DFT results

Crystal; Space group; System; Method; Remark; Result
diamond cubic Si; Fd-3m; interstitial H next to interstitial O, charge -1, Cs symmetry, local vibrational mode: the highest of 5, mainly a stretch of Si-H; PBEsol at r2SCAN's lattice; -; harmonic frequency calculated in the 64-atom host supercell with one k-point 1264 cm-1
SiO2(101) (α-cristobalite, 4.9 single silanols/nm²); -; "band of the bend of CH bonded to two C and Ru (mixed with the Si-O stretch of OH bonded to Ru and Si; the 5th highest in wavenumber of 5 such; 7 modes per cell) at the reacting site after the step O-H* + RuCp2 → O-Ru(C5H5)* + CpH, computational cell 1.6 nm² in area"; rev-vdW-DF2; "such values missed their lab check in r2SCAN+rVV10; the product may have lower forms"; ω_harm (intensity-weighted mean) 824 cm-1